Calculated properties

When the fcc Cu Σ5(310)[001] symmetric tilt grain boundary with substitutional Ge (one Ge atom per 0.20 nm² of boundary, pulled along its normal at 0 K with the lateral lattice held, 40-site bicrystal 3.6 Å across at its narrowest with boundaries 12 Å apart) is calculated with r2SCAN (remark: not checked against measurements), the ideal tensile strength change Δσ_max/σ_max(clean GB) is -21.0 %. When the Σ9 (221)[11̄0] symmetric tilt GB in fcc Au with substitutional Sn (one Sn atom per 0.51 nm² of boundary, pulled along its normal at 0 K with the lateral lattice held, 76-site bicrystal 5.8 Å across at its narrowest with boundaries 13 Å apart) is calculated with PBEsol (remark: not checked against measurements), the ideal tensile strength change Δσ_max/σ_max(clean GB) is -27.0 %.